Simulation summary

The (010) surface plane of monoclinic PtSeTe [P21/m] (9.8 Å thick film) was studied in LDA+SOC, where its D(E) averaged from about 0.2 eV below to about 0.2 eV above EF equals 0.407 states/eV per atom.